rev-vdW-DF2 predicts that Co substituting for Al at the coincidence interface of Al-terminated θ-CuAl2(001) with two sheets of graphene (one solute atom per 1.08 nm², matched at 3:20 surface cells, rotated by 15°, graphene strained by 3.5% and -0.4%) (remark: not checked against measurements; an idealized interface, with no sites tried inside the graphene) has a segregation energy from a substitutional site in bulk CuAl2 (negative if bound) (most stable site) of -0.25 eV.

r²SCAN gives Mg substituted at Cu sites of the θ-CuAl₂(001)/TiN(001) coincidence interface, Al-terminated on the θ-CuAl₂ side (one solute atom per 0.72 nm², matched at 1:4 surface cells, rotated by 0°, TiN strained by 0.3% and 0.3%) (remark: not checked against measurements; an idealized interface, with no sites tried inside the TiN) a segregation energy from a substitutional site in bulk CuAl2 (negative if bound) (most stable site) of 0.15 eV.

GGA-PBEsol gives Zn substituting for Al at the (211) twin boundary in θ-CuAl₂ (one solute atom per 0.74 nm²) (remark: not checked against measurements) a segregation energy from a substitutional site in bulk CuAl2 (negative if bound) (most stable site) of -0.22 eV.

r²SCAN gives Co substituting for Cu at the coincidence interface of Al-terminated θ-CuAl2(001) with Ti(0001) (one solute atom per 1.08 nm², matched at 3:15 surface cells, rotated by 15°, Ti strained by 0.1% and -3.6%) (remark: not checked against measurements; an idealized interface, with no sites tried inside the Ti; the partner has distorted; the host has moments that may be an artifact; the interface was relaxed in a higher electronic state) a segregation energy from a substitutional site in bulk CuAl2 (negative if bound) (most stable site) of -0.09 eV.

r²SCAN predicts that P-for-Cu substitution at the metastable form of the commensurate interface of Al-terminated θ-phase CuAl₂(001) with N-terminated WC-structured TaN(0001) (substituting for Cu 2.4 Å from the interface plane, one solute atom per 1.08 nm², matched at 3:15 surface cells, rotated by 15°, TaN strained by 0.1% and -3.7%) (remark: not checked against measurements; an idealized interface, with no sites tried inside the TaN; the clean interface may be only metastable; a lower structure may exist; the solute relaxes over 1 Å off that site) has a segregation energy from a substitutional site in bulk CuAl2 (negative if bound) of -0.83 eV.